Computed values

Within r2SCAN, Re replacing W (ReW) in 2H-WSe2 (No. 194) (2H phase, at the experimental lattice parameters, q = -1) (remark: such values missed their lab check, which had only other elements) is found to have an initial-state Se 3d binding-energy shift from the perfect crystal (mean over 4 atoms 2.5 Å from the defect's centre, the lower in value of 2 sorts there) of -0.34 eV, an initial-state Se 3d binding-energy shift from the perfect crystal (mean over 2 atoms 2.5 Å from the defect's centre, the higher in value of 2 sorts there) of -0.23 eV, an initial-state W 4f binding-energy shift from the perfect crystal (mean over 2 atoms 3.0 Å from the defect's centre) of -0.26 eV, an initial-state W 4f binding-energy shift from the perfect crystal (mean over 2 atoms 3.3 Å from the defect's centre) of -0.21 eV, an initial-state W 4f binding-energy shift from the perfect crystal (mean over 2 atoms 3.6 Å from the defect's centre) of -0.54 eV and an initial-state Se 3d binding-energy shift from the perfect crystal (mean over 3 atoms 4.0 Å from the defect's centre) of -0.27 eV.